Simulation summary

Within MACE-MPA-0 (machine-learned potential), Sb substituting for Se in Mg3HgSe4 (P-43m) (1 in 16) is found to have a substitution energy of 2.30 eV.

Au substituting for Rh (site 1 of 3) in La2Rh4Ge3Si (P-4m2) (1 in 16) was studied in DFT (PBEsol), where its substitution energy equals 0.96 eV.

Within DFT (PBEsol), a tin-for-indium substitution in In1 Mg7 (Fm-3m, #225) (1 in 8) (remark: doubtful) is found to have a substitution energy of -0.17 eV.

Within rVV10, a phosphorus-for-tellurium substitution (site 4 of 4) in Ga8 S3 Se1 Te4 (Pm, #6) (1 in 8) is found to have a substitution energy of 0.78 eV.